Simulation summary

## BaSn2S5 in Pccn, on the r2SCAN+rVV10 structure
G0W0@HSE06 results
calculated band gap E_g: 2.94 eV
experiment: BaSn2S5 (orthorhombic): band gap 2.35 eV (single crystal, approximate value)

## Cs3Nb2AsSe11 in Cc, monoclinic, on the r2SCAN+rVV10 structure
LC-ωPBE results
calculated band gap E_g: 6.52 eV